| Formula | System | Functional | Remark | Result |
|---|---|---|---|---|
| a-HfO2 with a surface OH coverage of 6.7 per nm² | reaction HfCl4 → HfCl3* + Cl* at a full inhibitor layer of FC6H4NH2 (bound by FC6H4NH2 + OH* → C6H5NF* + H2O; 3.3 per nm²), less one molecule per cell,, 1.19 nm² surface unit cell | ωB97M-V//r2SCAN+rVV10 | not checked against measurements; one patch of a glass that a learned potential made | TS energy relative to separated reactants -1.70 eV; surface reaction barrier starting from the adsorbed state 1.33 eV; transition-state energy difference between the inhibited and uninhibited surfaces (inhibited − uninhibited, each at its best site) 0.84 eV; ΔE_rxn (separated reactants → adsorbed products) -2.15 eV |
| TiN(111) + 1 ML O (next-layer N sites) + 1/3 ML H (on O) | reaction O-[C6H11]* + Hf(NMe2)4 → O-Hf(NMe2)3* + [C6H11]NMe2 (Hf(NMe2)4 = tetrakis(dimethylamido)hafnium) at a full inhibitor layer of 3-hexyne (bound by hexyne + H* → C6H11*; 3.1 per nm²), less one molecule per cell,, 1.62 nm² surface unit cell | r2SCAN+rVV10 | not checked against measurements; a surface atom is drawn up, over an unknown barrier; from a constrained structure, not a true saddle; other bonds change too | TS energy relative to separated reactants 2.69 eV; surface reaction barrier starting from the adsorbed state 3.30 eV |
| clean (110) facet of W | reaction MoOCl4 → MoOCl3* + Cl* at a full inhibitor layer of butanethiol (bound by BuSH → C4H9S* + ½ H2; 6.1 per nm²), 1.48 nm² surface unit cell | rev-vdW-DF2//r2SCAN+rVV10 | not checked against measurements; the inhibitors move aside, over an unknown barrier; the top may be a constrained point on the way into the layer | TS energy relative to separated reactants 1.19 eV |